At the DFT (PBE) level, Mn3Pd3AsP2 (P-62m) shows a formation enthalpy of -0.32 eV/atom.

According to LAK, CrCdSTe (P3m1) (remark: doubtful: it includes the strain energy of another functional's geometry) has a formation enthalpy of -0.37 eV/atom.

According to LAK, Ti2Si3C3Sn2 (R3m) (remark: doubtful: it includes the strain energy of another functional's geometry) has a formation enthalpy of 0.50 eV/atom.

At the DFT (PBE) level, HfZrGeSiS8 (I-4) shows a formation enthalpy of -0.83 eV/atom.

At the PET-OMAD-S (machine-learned potential) level, HfTa2CN2 (P3m1) shows a formation enthalpy of -1.20 eV/atom.

At the DFT (PBE) level, InGa2AlO6 (R3) (remark: doubtful: it includes the strain energy of another functional's geometry) shows a formation enthalpy of -1.95 eV/atom.

At the rSCAN level, AgAuS (Cmcm) (remark: doubtful: it includes the strain energy of another functional's geometry) shows a formation enthalpy of 0.00 eV/atom.

At the PBE+D3 level, Ba2H3NSe6 (P-62m) shows a formation enthalpy of -0.60 eV/atom.

According to PET-MAD-S 1.6 (machine-learned potential), zinc-blende GaAs (F-43m) has a formation enthalpy of -0.44 eV/atom. In experiments on GaAs (F-43m), the formation enthalpy is -71 kJ/mol, or -0.368 eV/atom (298 K).

At the r2SCAN+rVV10 level, Hf2ZrGeO8 (C2/m) (remark: doubtful: it includes the strain energy of another functional's geometry) shows a formation enthalpy of -3.19 eV/atom.

According to MACE-MPA-0 (machine-learned potential), PbGe2SiSe5 (Cm) has a formation enthalpy of -0.22 eV/atom.

According to PET-OMAD-S (machine-learned potential), NbGaC2 (P-3m1) has a formation enthalpy of 0.31 eV/atom.

At the DFT (PBE) level, CaPbPt3O8 (R3m) shows a formation enthalpy of -1.04 eV/atom.

According to DFT (PBE), AgCu7O4 (P2/m) has a formation enthalpy of -0.34 eV/atom.

At the r2SCAN meta-GGA level, Hf3ZrCN3 (Amm2) (remark: doubtful: it includes the strain energy of another functional's geometry) shows a formation enthalpy of -1.76 eV/atom.

At the DFT (PBE) level, SnGe6SeTe6 (Cm) shows a formation enthalpy of -0.13 eV/atom.